Simulation summary

r²SCAN+rVV10 gives Ruddlesden-Popper Sr2TiO4 with 1 La for Sr and 1 Sc for Ti in 4 formula units (lowest arrangement found, stress-free, space group P1, the ideal Ruddlesden-Popper cell's axes a ≤ b) (remark: not checked against measurements; the cell is polar, so this may be a frozen ferroelectric's response; includes local shifts around the defects) an ionic polarisation using formal charges of 3.9 μC/cm2.

PBEsol gives rutile TiO2 with 1 La for Ti and 1 interstitial H in 16 formula units (lowest arrangement found, stress-free, space group P1, the ideal rutile cell's axes a ≤ b) (remark: not checked against measurements; the rutile cell is partly reconstructed; the rutile cell can't hold a distortion that may lower it; the cell is polar, so this may be a frozen ferroelectric's response; undoped rutile TiO2 comes out much too soft; includes local shifts around the defects) an ionic polarisation using formal charges of 11.8 μC/cm2.

PBEsol gives TiO₂ (rutile phase, 8-f.u. supercell, 3 Ti replaced with Hf) (one quasi-random cell, stress-free, space group Imm2, the ideal rutile cell's axes a ≤ b) (remark: not checked against measurements; the cell is polar, so this may be a frozen ferroelectric's response; undoped rutile TiO2 comes out much too soft; includes local shifts around the defects) an ionic polarisation using formal charges of 15.2 μC/cm2.

r²SCAN+rVV10 predicts that SrTiO₃ crystallized in a perovskite lattice ((111) film clamped to the lattice of SrIrO3, space group Cc, pseudocubic axes a ≤ b ≤ c) (remark: not checked against measurements; functionals disagree on how polar it is; the cell is polar, so this may be a frozen ferroelectric's response; omits the quantum motion that keeps real SrTiO3 non-polar) has an ionic polarisation using formal charges of 14.4 μC/cm2.